Calculated properties

We ran optB88-vdW//rev-vdW-DF2 on SiFI(ads) → SiI(ads) + F(ads) on Si-terminated Mo3Si(110) (remark: not checked against measurements) and found that its reaction energy E_rxn, non-interacting separate adsorbates is 0.26 eV.
We ran optB88-vdW//rev-vdW-DF2 on *AlH(CH3) → *Al(CH3) + *H on the Al/Co-terminated CoAl(110) facet (remark: this method puts whole depositions too far uphill) and found that its reaction energy E_rxn, non-interacting separate adsorbates is -0.10 eV.
When MoO(OH)* → MoO2* + H* on the Mo/N-terminated β-Mo2N(001) surface is calculated with rev-vdW-DF2 (remark: this method puts whole depositions too far uphill), the reaction energy E_rxn, non-interacting separate adsorbates is -0.51 eV.
When the reaction Ru(tmm)(CO)3 → C7H5O3Ru* + H* (by C-H scission; Ru(tmm)(CO)3 = tricarbonyl(trimethylenemethane)ruthenium) at a full inhibitor layer of butanethiol (bound by BuSH → C4H9S* + ½ H2; 5.4 per nm²), less one molecule per cell, on clean (111) surface of platinum (1.67 nm² cell) is calculated with optB88-vdW//r2SCAN+rVV10 (remark: not checked against measurements), the energy of the adsorbed products relative to the separated reactants is 0.30 eV.
We ran optB88-vdW//rev-vdW-DF2 on the elementary step CH2C(O)CC(CH)O* + * → CH2C(O)CC(C)O* + H* on Mo(110) (remark: not checked against measurements) and found that its reaction energy E_rxn, non-interacting separate adsorbates is -0.36 eV.
When the reaction O-H* + HfCp(NMe2)3 → O-Hf(C5H5)(NMe2)2* + HNMe2 (HfCp(NMe2)3 = (cyclopentadienyl)tris(dimethylamido)hafnium) at a full inhibitor layer of (dimethylamino)trimethylsilane (bound by SiMe3(NMe2) + H* → SiC3H9* + C2H7N; 2.8 per nm²) on amorphous SiO2 surface with an OH density of 4.1 nm⁻² (1.45 nm² cell) is calculated with optB88-vdW//r2SCAN+rVV10 (remark: not checked against measurements; a spectator ligand has slipped on or left its metal; one patch of a glass that a learned potential made; the slab has a lower form), the energy of the adsorbed products relative to the separated reactants is 0.88 eV.
When the reaction H* + H* → H2(g) (recombinative desorption) at neighbouring atoms of two dimers in one row (Si-H and Si-H) on H-passivated Si(001)-(2×1) with a single Ga atom in the closest equivalent top-layer position that has no bond to the reaction site (no H on Ga, 2.36 nm² cell) is calculated with HSE06-D3(BJ)//r2SCAN+rVV10 (remark: not checked against measurements), the ΔE_rxn (separated products) is 2.32 eV, the E_rxn, adsorbed final state, no desorption is 2.24 eV and the E_des (product) is 0.08 eV.
We ran rev-vdW-DF2 on the reaction H2* → 2 H* on Al-terminated θ-CuAl2(001) precovered with 9.6 Cl per nm² (1.46 nm² cell) (remark: not checked against measurements; the surface itself rearranges; the layer has a lower arrangement that the search missed; may include a further rebuilding of the surface) and found that its reaction energy E_rxn, non-interacting separate adsorbates is -0.41 eV.
We ran optB88-vdW//rev-vdW-DF2 on *Ti(C6H6)(NH3) → *Ti(C6H6)(NH2) + *H on the N/Ti-terminated TiN(100) facet (remark: this method puts whole depositions too far uphill) and found that its reaction energy E_rxn, non-interacting separate adsorbates is -0.66 eV.
We ran optB88-vdW//rev-vdW-DF2 on the reaction CH3CH2CH2CH* → CH3CH2CH2C* + H* on Si-terminated C49-TiSi2(021) (axes a < c < b) (remark: not checked against measurements) and found that its reaction energy E_rxn, non-interacting separate adsorbates is -0.25 eV.
We ran optB88-vdW//r2SCAN+rVV10 on the reaction [C6H13S]* + HfCp(NMe2)3 → NMe2* + [C6H13S]Hf(C5H5)(NMe2)2 (HfCp(NMe2)3 = (cyclopentadienyl)tris(dimethylamido)hafnium) at a full inhibitor layer of hexanethiol (bound by HexSH + OH* → C6H13S* + H2O; 4.2 per nm²) on amorphous HfO2 surface with an OH density of 6.7 nm⁻² (1.19 nm² cell) (remark: not checked against measurements; in the adsorbed product the ligand only bridges to the surface; one patch of a glass that a learned potential made; other bonds change too) and found that its energy of the adsorbed products relative to the separated reactants is 1.77 eV.
When Al(CH3)2Cl2(ads) → Al(CH3)2Cl(ads) + Cl(ads) on Al-terminated Al3Ta(110) is calculated with r2SCAN+rVV10//rev-vdW-DF2 (remark: this method puts whole depositions too far uphill), the reaction energy E_rxn, non-interacting separate adsorbates is -0.33 eV.
When N2H4* + Cl* → NH2NH* + HCl* on Ru(0001) (6.9 Cl/nm² precoverage) (1.02 nm² cell) is calculated with optB88-vdW//rev-vdW-DF2 (remark: not checked against measurements; an adsorbed state may be short-lived), the reaction energy E_rxn, non-interacting separate adsorbates is 1.03 eV.
We ran r2SCAN+rVV10//rev-vdW-DF2 on the reaction CH2CHC* → CHCHC* + H* on Si-terminated NiSi2(111) (remark: not checked against measurements) and found that its reaction energy E_rxn, non-interacting separate adsorbates is 0.15 eV.
When *CH3NH2 → *CH3NH + *H on the Ni/Si-terminated NiSi(111) facet is calculated with optB88-vdW//rev-vdW-DF2 (remark: not checked against measurements), the reaction energy E_rxn, non-interacting separate adsorbates is -0.45 eV.
We ran optB88-vdW//rev-vdW-DF2 on the reaction CH3CH* → CH2CH* + H* on Al/Ni-terminated NiAl(110) (remark: not checked against measurements) and found that its reaction energy E_rxn, non-interacting separate adsorbates is -0.02 eV.
When the ligand transfer F* + Al(CH3)3 → CH3* + AlF(CH3)2, which hands CH3 to a top Zn atom (originally bonded to 4 F and 1 O) on fluorinated wz-ZnO(10-10), 11.9 F nm⁻² (1.34 nm² cell) is calculated with ωB97M-V//r2SCAN+rVV10 (remark: not checked against measurements; the surface is metastable, as it has a lower form), the overall reaction energy for the lowest-energy surface structure found, separated reactants to separated products is -0.66 eV.
When the etch step *Ti + *OH + HF(g) → *Ti-F + H2O(g) (HF turning OH into H2O; once the site has reacted with 1 HF) on bare anatase TiO2(001) (1.28 nm² cell) is calculated with ωB97M-V//r2SCAN+rVV10 (remark: not checked against measurements), the reaction energy from the separated reactants to the separated products is 0.31 eV and the most favorable ΔEr among the sites examined, with reactants and products both at infinite separation is -0.23 eV.
When IrCl* + H* → Ir* + HCl* on the Si-terminated IrSi(011) surface (lattice parameters b < a < c) is calculated with rev-vdW-DF2 (remark: this method puts whole depositions too far uphill), the reaction energy E_rxn, non-interacting separate adsorbates is 1.44 eV.
When the ligand transfer F* + SiCl4 → Cl* + SiFCl3, which hands Cl to a top Al atom (originally bonded to 6 F; already with 1 Cl in place of as many F) on α-AlF3(01-12) at its sixfold site (1.92 nm² cell) is calculated with ωB97M-V//r2SCAN+rVV10 (remark: not checked against measurements; the product has a lower form), the reaction energy from the separated reactants to the separated products is 1.60 eV and the reaction energy of the product desorption step is 1.27 eV.
We ran HSE06-D3(BJ)//r2SCAN+rVV10 on the reaction SiH2(g) + H* → SiH3* (insertion in a surface bond) at a surface Si atom on H-covered Si(001)-2×1, with one P atom just under the site (2.36 nm² cell) (remark: not checked against measurements; a structure isn't fully relaxed; its electronic state is in doubt) and found that its reaction energy from separated reactants to product is -3.02 eV.
When cyclo[CH2CH2CH2CH2CH]* + * → cyclo[CH2CH2CH2CHCH]* + H* over Rh(111) is calculated with optB88-vdW//rev-vdW-DF2 (remark: not checked against measurements), the reaction energy E_rxn, non-interacting separate adsorbates is -0.41 eV.
When the reaction H* + H* → H2(g) (recombinative desorption) with one atom from each of two neighbouring top atoms that aren't dimerised (GeH-H and GeH-H) on H-covered Si(001)-2×1, with its top layer of Ge (2.36 nm² cell) is calculated with rev-vdW-DF2//r2SCAN+rVV10 (remark: not checked against measurements), the ΔE_rxn (separated products) is -0.13 eV, the E_rxn, adsorbed final state, no desorption is -0.17 eV and the E_des (product) is 0.04 eV.
We ran optB88-vdW//r2SCAN+rVV10 on the reaction AcOH → OAc* + H* (by O-H scission; AcOH = acetic acid) on hydroxylated m-ZrO2(-111) with 4.5 bridging OH/nm² (1.33 nm² cell) (remark: not checked against measurements) and found that its energy of the adsorbed products relative to the separated reactants is -1.35 eV.
When PO* → O* + P* on Ni-terminated δ-Ni2Si(100) (b < a < c setting) is calculated with RPBE//rev-vdW-DF2 (remark: not checked against measurements; the surface itself rearranges), the reaction energy E_rxn, non-interacting separate adsorbates is -0.79 eV.
When MoO2Cl2(a) + H(a) → MoO2Cl(a) + HCl(a) on tetragonal MoSi2(112) (Si-terminated) is calculated with r2SCAN+rVV10//rev-vdW-DF2 (remark: this method puts whole depositions too far uphill; the surface itself rearranges), the reaction energy E_rxn, non-interacting separate adsorbates is 0.66 eV.
When the reaction AlH(CH3CH(CH3)O)* → Al(CH3CH(CH3)O)* + H* on Al-terminated γ-TiAl(110) is calculated with r2SCAN+rVV10//rev-vdW-DF2 (remark: this method puts whole depositions too far uphill; the slab's lower magnetic state isn't used), the reaction energy E_rxn, non-interacting separate adsorbates is -0.08 eV.
We ran rev-vdW-DF2 on cyclo[CH(SiI2)CHCHCHCH]* → Cp(ads) + SiI2* on the Si-terminated (10-12) surface of TaSi2 (remark: not checked against measurements) and found that its reaction energy E_rxn, non-interacting separate adsorbates is 0.47 eV.
When the elementary step Zn(C2H5)(hfac)* → hfac* + Zn(C2H5)* over Ir(111) (hfac: hexafluoroacetylacetonate) is calculated with optB88-vdW//rev-vdW-DF2 (remark: this method puts whole depositions too far uphill), the reaction energy E_rxn, non-interacting separate adsorbates is 0.28 eV.
We ran rev-vdW-DF2 on the reaction Ru(Me-amd)2* → Ru(Me-amd)* + Me-amd* on Al-terminated RuAl(100) (Me-amd: N,N'-dimethylacetamidinate) (remark: this method puts whole depositions too far uphill) and found that its reaction energy E_rxn, non-interacting separate adsorbates is -0.01 eV.
We ran r2SCAN+rVV10 on the reaction MeSO3H → O3SMe* + H* (by O-H scission; MeSO3H = methanesulfonic acid) on clean (110) surface of tungsten (1.13 nm² cell) (remark: not checked against measurements) and found that its reaction energy to the adsorbed products relative to the separated reactants (annealed surface) is -3.18 eV.
When the N2_ad → 2 N_ad step on the Si-terminated (112) slab of tetragonal WSi2 is calculated with RPBE//rev-vdW-DF2 (remark: not checked against measurements), the reaction energy E_rxn, non-interacting separate adsorbates is -1.14 eV.